First-principles data

With r2SCAN ΔSCF on r2SCAN+rVV10 geometries, we obtain for a surface Co atom (bonded to 9 Co, and to W of the adsorbate; 0.1 Å below the adsorbate-free surface's top heavy atom) beside intact adsorbed WCl5 on bare Co(0001) (coverage 1.19 per nm²) (remark: its lab check passed, but had no case like this; about the mean of a spin-split line) a XPS chemical shift of Co 2p3/2 from the substrate component of 0.02 eV, an initial-state part of BE(Co 2p3/2) − BE(substrate Co 2p3/2) of 0.03 eV and a final-state (screening) contribution to the Co 2p3/2 binding energy shift from the substrate line of -0.01 eV.